First-principles data

At the SevenNet-l3i5 (machine-learned potential) level, cubic La₂Zr₂S₇ (space group Fd3̄m) shows a volume of 25 Å³/atom.
At the PBEsol level, monoclinic Ga₃Al₂N₄Sb (space group Cm) (+3% (001) biaxial strain) (remark: doubtful) shows an energy relative to the unstrained cell of 13.20 meV/atom.
At the HSE06 level, hexagonal MnCrP₂ (space group P6₃/mmc) (remark: doubtful) shows a volume of 16 Å³/atom.
At the HISS level, orthorhombic Y₂OsNiGe₄ (space group Amm2) shows a density of states within about 0.2 eV of the Fermi level of 0.366 states/eV per atom.
At the PBEsol+DMFT level, tetragonal Ta₄Ti₃W (space group P4/mmm) shows a largest lasting moment of a d shell in the paramagnet of 0.305 μB, a largest instantaneous moment of a d shell of 1.646 μB and a mass enhancement of the quasiparticles of 1.116.
According to SevenNet-l3i5 (machine-learned potential), rhombohedral SrMg₂Ta₂O₈ (space group R3m) has a volume of 14 Å³/atom.
At the r²SCAN0 level, tetragonal PbZnTe₂ (space group I4̄2d) shows a calculated band gap of 1.9 eV.
According to SevenNet-l3i5 (machine-learned potential), CaHfPb2O6 (space group P4mm) has a formation energy of -2.1 eV/atom.